DFT results

When a neutral Rh vacancy in hcp Rh in P63/mmc (36-atom cell, from the pure elements) is calculated with PET-MAD-S 1.6 (machine-learned potential), the formation energy is 1.78 eV. Measurements on Rh (Fm-3m) find a vacancy formation energy of 1.71 eV.

We ran HSE06+D3(BJ) on a neutral native hydrogen interstitial (H_i) in TaTe2H in R3m (relative to the pure elements, supercell of 28 atoms) (remark: doubtful: it includes the strain energy of another functional's geometry) and found that its formation energy is 2.02 eV.

We ran MACE-MPA-0 (machine-learned potential) on a neutral missing oxygen atom (VO) (site 2 of 2) in Sc2PbHfO6 in R3 (relative to the pure elements, supercell of 40 atoms) and found that its formation energy is 5.51 eV.

We ran r2SCAN+D3(BJ)-ATM on a neutral copper interstitial (Cu_i) in Ba2ZrTiO6 in Fm-3m (relative to the pure elements, supercell of 30 atoms) and found that its formation energy is 4.81 eV.

We ran mBEEF on a neutral Sb vacancy (site 2 of 2) in MnPd12Sb3 in P4/mmm (32-atom cell, from the pure elements) (remark: doubtful: it includes the strain energy of another functional's geometry) and found that its formation energy is 2.67 eV.

When a neutral missing tungsten atom (VW) in NbWMo2 in P4/mmm (relative to the pure elements, supercell of 32 atoms) is calculated with r2SCAN, the formation energy is 4.64 eV.

We ran PBEsol on a neutral missing cadmium atom (VCd) in K2CdSn in Cmcm (relative to the pure elements, supercell of 32 atoms) and found that its formation energy is 1.24 eV.

When a neutral missing selenium atom (VSe) (site 1 of 5) in a sheet of InGa5TeSe5 (relative to the pure elements, supercell of 36 atoms) is calculated with HSE06 (remark: doubtful: it includes the strain energy of another functional's geometry), the formation energy is 2.82 eV.

When a neutral Y vacancy (site 1 of 2) in Y2Cu2GeSn in P3m1 (24-atom cell, from the pure elements) is calculated with SevenNet-l3i5 (machine-learned potential), the formation energy is 2.96 eV.

When neutral sulfur on the antimony site (SSb) (3-fold site) in a sheet of Sb2AsS2 (relative to the pure elements, supercell of 30 atoms) is calculated with GAM (remark: doubtful: it includes the strain energy of another functional's geometry), the formation energy is 0.36 eV.

We ran PBEsol on a neutral missing oxygen atom (VO) (site 8 of 9) in TiNbO4 in Cm (relative to the pure elements, supercell of 36 atoms) and found that its formation energy is 5.91 eV.

We ran PBEsol on a neutral missing aluminum atom (VAl) in InAlAsSb in R3m (relative to the pure elements, supercell of 28 atoms) (remark: doubtful) and found that its formation energy is 2.71 eV.

We ran HSE06 on a neutral missing cobalt atom (VCo) in ZrCoSi3 in Cmmm (relative to the pure elements, supercell of 50 atoms) (remark: doubtful: it includes the strain energy of another functional's geometry) and found that its formation energy is 1.34 eV.

We ran PBEsol on a neutral Sr interstitial in K2SrZn2S4 in C2/m (27-atom cell, from the pure elements) and found that its formation energy is 0.73 eV.

We ran PBEsol on a neutral missing chlorine atom (VCl) (4-fold site) in Tl3CoCl5 in I4/mcm (relative to the pure elements, supercell of 36 atoms) (remark: doubtful: it relaxed to a cell whose proportions differ from the given one's by over 8%) and found that its formation energy is 1.88 eV.

We ran PET-OMat-S (machine-learned potential) on a neutral missing zinc atom (VZn) in Ca2RhZn3 in R-3m (relative to the pure elements, supercell of 24 atoms) and found that its formation energy is 1.22 eV.

We ran r2SCAN on a neutral missing tantalum atom (VTa) (next to 2 Mo, 6 Ta and 6 W) in Ta5W5Mo2 in C2/m (relative to the pure elements, supercell of 36 atoms) and found that its formation energy is 4.44 eV.

When a neutral Rh vacancy in layered LiRhO2 in R-3m (28-atom cell, from the pure elements) is calculated with r2SCAN, the formation energy is 1.38 eV.

When neutral zinc on the barium site (ZnBa) in cubic double perovskite Ba2ZnUO6 (relative to the pure elements, supercell of 30 atoms) is calculated with PBEsol, the formation energy is 4.82 eV.

We ran MACE-MPA-0 (machine-learned potential) on a neutral boron interstitial (B_i) in Y8Bi3SbTe4 in R-3m (relative to the pure elements, supercell of 32 atoms) and found that its formation energy is 2.27 eV.

We ran r2SCAN+rVV10 on a neutral Mo vacancy (site 4 of 7) in Ta2Mo13 in P-1 (30-atom cell, Mo-rich) (remark: doubtful: it includes the strain energy of another functional's geometry) and found that its formation energy is 3.83 eV.

When a neutral Ta vacancy (next to 8 Ta) in Ti2Ta5Nb in I4/mmm (32-atom cell, from the pure elements) is calculated with r2SCAN+SOC, the formation energy is 2.69 eV.

When neutral platinum on the palladium site (PtPd) in Ti2MnPt2PdAl2 in P-4m2 (relative to the pure elements, supercell of 32 atoms) is calculated with PBEsol, the formation energy is -0.26 eV.

We ran PBEsol on a neutral missing zinc atom (VZn) in CaPt2ZnSi in P4/nmm (relative to the pure elements, supercell of 30 atoms) and found that its formation energy is 1.49 eV.

When a neutral carbon interstitial (C_i) in Ti6AuAs2 in P31m (relative to the pure elements, supercell of 27 atoms) is calculated with r2SCAN, the formation energy is 0.76 eV.

We ran PBEsol on a neutral native aluminum interstitial (Al_i) in AgAl7 in P4/mmm (32-atom supercell, Al-rich conditions) (remark: doubtful) and found that its formation energy is 2.16 eV.

We ran r2SCAN+D3(BJ) on a neutral Se vacancy in LaAgOSe in P4/nmm (32-atom cell, from the pure elements) and found that its formation energy is 2.56 eV.

We ran r2SCAN on a neutral missing aluminum atom (VAl) (next to 8 Ag and 4 Al) in Ag5Al3 in Cm (32-atom supercell, Ag-rich conditions) and found that its formation energy is 0.59 eV.

We ran r2SCAN+D3(BJ)-ATM on a neutral Zn-on-Mg antisite in MgZn4 in C2/m (30-atom cell, Zn-rich) and found that its formation energy is 0.26 eV.

We ran SevenNet-l3i5 (machine-learned potential) on a neutral missing selenium atom (VSe) (next to 2 Al and 1 Ga) in GaAlSSe2 in Cc (relative to the pure elements, supercell of 30 atoms) and found that its formation energy is 3.09 eV.

We ran MACE-MPA-0 (machine-learned potential) on a neutral missing gold atom (VAu) in PtAuBi2 in R-3m (relative to the pure elements, supercell of 28 atoms) and found that its formation energy is -0.27 eV.

When neutral phosphorus on the indium site (PIn) (site 5 of 7) in In7N2PAs4 in Imm2 (relative to the pure elements, supercell of 28 atoms) is calculated with r2SCAN, the formation energy is 0.82 eV.